When the GeH4 + H2O2 → GeH3OOH + H2 TS (protolysis, gas phase) (singlet path) is calculated with ωB97X-D3(BJ), the absolute value of the imaginary frequency is 1331 cm^-1 and the overall charge on the first reactant's atoms by Hirshfeld (stockholder) partitioning is 0.03 e. When the gas-phase Zr(N(CH3)2)4/SiH4 silylation transition state leading to Zr(N(CH3)2)3(SiH3) + HN(CH3)2 (singlet path) is calculated with ωB97X-D3(BJ), the absolute value of the imaginary frequency is 1367 cm^-1, the d(Zr–H) of the additional bond between the reactants is 2.18 angstrom, the Mayer bond order of the additional Zr–H bond between the two reactants is 0.17 and the overall charge on the first reactant's atoms by Hirshfeld (stockholder) partitioning is 0.16 e.